DFT results

Q: What does ωB97M-V//PBE0-D3(BJ) give for the gas-phase reaction B(OMe)3 + NH3 → B(NH2)(OMe)2 + MeOH (remark: not checked against measurements)?
A: The heat of reaction at 298 K (ΔH, negative if exothermic) is 35.9 kJ mol⁻¹, the Gibbs free energy of reaction at 298 K and 1 bar is 29 kJ mol⁻¹, the Gibbs free energy of reaction at 500 K and 1 bar is 23 kJ mol⁻¹ and the Gibbs free energy of reaction at 700 K and 1 bar is 16 kJ mol⁻¹.